First-principles data

| Compound | Space group | System | Functional | Remark | Result |
|---|---|---|---|---|---|
| ScCrS3 | R-3 | neutral Sc_Cr, 30-atom cell | DFT (LDA) | - | total spin moment per cell 15 μB; maximum site-projected spin moment 2.635 μB |
| Sr3BeN2O | P4/mmm | Ga_Be, 1 in 4 | DFT-r2SCAN | - | total spin moment per cell 0.926 μB; maximum site-projected spin moment 0.029 μB |
| CaHe2ZrF6 | Fm-3m | neutral v_Ca, 40-atom cell | DFT-HSE06 | - | total spin moment per cell 2 μB |
| ScAuSnS2Se | Cmcm | As_Se, 1 in 6 | r2SCAN+D3(BJ)-ATM | doubtful | total spin moment per cell 0.250 μB; maximum site-projected spin moment 0.052 μB |
| Sr2HfPtO6 | C2/m | In_Hf, 1 in 4 | DFT-HSE06 | doubtful | total spin moment per cell 0.500 μB; maximum site-projected spin moment 0.061 μB |
| HfFe5B2 | Immm | Cl_B, 12.5% Cl | DFT-HSE06 | - | total spin moment per cell 49.7 μB; maximum site-projected spin moment 2.899 μB |
| orthorhombic iron disilicide | - | Nb_Fe (site 2 of 2), 1 in 16 | DFT-r2SCAN | - | total spin moment per cell 1 μB; maximum site-projected spin moment 0.631 μB |
| delafossite copper indium oxide | R-3m | Ru_In, 1 in 7 | BEEF-vdW | - | total spin moment per cell 1.003 μB; maximum site-projected spin moment 0.852 μB |